DFT results

| formula | space group | theory | enthalpy of formation [eV/atom] |
|---|---|---|---|
| RbMgMnF6 | Imma | PBE+U | -3.2 |
| In₂ZrN₂S₂ | P6̄m2 | PBE | -0.4 |